At the HSE06 + one-dimensional multiphonon theory level, B on Ga's site next to Fe on Ga's site in wurtzite GaN (P63mc) (net spin 5 μB at charge 0 and 4 μB at charge -1) (remark: other routes probably dominate; such values missed their lab check badly, and real capture can be far faster) shows a direct multiphonon capture cross-section at 300 K (electron capture at charge 0) of 4e-18 cm², a direct multiphonon capture cross-section at 150 K (electron capture at charge 0) of 5.7e-18 cm², a direct multiphonon capture cross-section at 450 K (electron capture at charge 0) of 3.1e-18 cm², a direct multiphonon capture coefficient at 300 K (electron capture at charge 0) of 1e-10 cm³/s and an activation energy of the capture cross-section near 300 K (electron capture at charge 0) of -0.01 eV.